r2SCAN predicts that the Mg2Mn3O8 (01-15) surface (space group No. 166) (remark: may be polar) has a surface energy of 1.30 J/m2.
r2SCAN+rVV10 gives MoSbS4 (space group P1) a density of 4.12 g/cm³, an energy above competing phases of 55 meV/atom and a cohesive energy of 4.09 eV/atom.
r2SCAN+U gives Mn2O2(SO4) (space group R3m) a formation energy of -1.68 eV/atom.
r2SCAN+rVV10 predicts that Ga3Te2 (space group P3m1) has a density of 5.37 g/cm³, an energy above competing phases of 77 meV/atom, a cohesive energy of 3.08 eV/atom and a states at Fermi level of 0.17 per eV per atom.
r2SCAN+U predicts that AuCrF3 (space group P1) (remark: the magnetic order is undecided) has a largest atomic moment of 2.77 μB, a magnetisation of 0.04 T and a size of the spin polarisation at Fermi level of 14 %.
r2SCAN predicts that NbV3Cr4Al4 (space group P-3m1) has a bulk modulus of 118 GPa.
HSE06 predicts that orthorhombic Gd2TiO5 has a theoretical band gap of 5.14 eV.
r2SCAN+rVV10 gives Hf3P4 (space group P4/nmm) a formation energy of -1.22 eV/atom.
r2SCAN predicts that Hf3V6MnAl2 (space group No. 156) has a formation energy of -0.10 eV/atom.
HSE06 fit to orders predicts that VO (space group No. 57) (transition: Néel) has a mean-field Néel temperature by the fit to orders in HSE06 of 1709 K, a Curie-Weiss temperature by the fit to orders in HSE06 of -2679 K, a magnon bandwidth by the fit to orders in HSE06 of 341 meV and a magnon speed by the fit to orders in HSE06 of 60.6 km/s.
r2SCAN predicts that GaGe3N5 (space group No. 6) has a volume of 12.1 Å³/atom.
the learned potential PET-MAD, at its own relaxed structure and not DFT's gives SrAl3Ge2 (space group No. 12) a volume in a learned potential, at its own relaxed structure of 22.26 Å³ per atom, a formation energy in a learned potential, at its own relaxed structures of -0.379 eV per atom and an energy above rivals in a learned potential, at its own relaxed structures of 40 meV per atom.